Calculated properties

| compound | symmetry | functional | remark | alloy formation enthalpy from the Pmn21 parent compounds Pd₂GeSi and Pt₂GeSi [meV/atom] |
|---|---|---|---|---|
| PdPtGeSi | Pmn2₁, No. 31 | rSCAN | doubtful: it includes the strain energy of another functional's geometry | -21.57 |